Calculated properties

1. diamond-cubic germanium in No. 227, defect pair of B at a substitutional site and Bi at a substitutional site (BGe–BiGe), trigonal C_3v center with net charge 0, cell parameters taken from experiment: PBEsol mean bond length d_B–Ge from the defect B to its 3 nearest Ge atoms (64-atom host supercell, 1×1×1 k-mesh) 2.123 angstrom